DFT results

- SnGe2SiO8 [C2]: SevenNet-0 (machine-learned potential) mean atomic volume 16 Å³ per atom
- C4 Mo1 Ta1 V2 [C2/m, #12], (010) surface, film 7.5 angstroms in thickness: PET-OMAD-S (machine-learned potential) E_surf 3.0 J m⁻²
- rutile TiO2 [P42/mnm], (100) surface, 4.6 Å film: DFT-LDA calculated bandgap 3.2 eV; vs measured: bulk TiO2 (rutile, P42/mnm): band gap = 3.0 eV (bulk)
- Ge1 N2 Zn1 [R3m, #160]: r2SCAN meta-GGA formation energy -0.1 eV per atom
- TiNbCo6 [P4/mmm]: DFT (PBE) density of states within about 0.4 eV of the Fermi energy 1.143 states/eV per atom
- alpha-cristobalite SiO2 [P41212], (001) surface, 7.1 Å film: r2SCAN meta-GGA electron affinity χ 4.3 eV; vs measured: SiO2 (phase not stated): electron affinity = 0.9 eV
- Mg1 S2 Se2 Zn3 [P3m1, #156], (11-20) surface, film 10.0 angstroms in thickness: DFT (PBE) electron affinity χ 3.7 eV
- Se1 Zn1, (110) surface, film 8.0 angstroms in thickness: HSE06@PBE ionization potential (IP) 6.4 eV; vs measured: ionisation energy = 6.82 eV ((110) face, photothreshold)
- Al4 As2 Ga1 P3 [Imm2, #44]: DFT (PBE) (remark: doubtful) electron band mass 0.35 m_e
- Bi1 S1 Se2 Y1 [R3m, #160]: PET-OMat-S+D3(BJ) (machine-learned potential) C44 13.93 GPa
- Al1 Ga3 N2 P2 [Cm, #8]: DFT (PBEsol) incompressibility 120 GPa
- Al2 S1 Se1, neutral vacant aluminum site (next to 1 Al and 3 S) in a sheet, 36-atom supercell: HSE03 (remark: doubtful) electron affinity χ 5.8 eV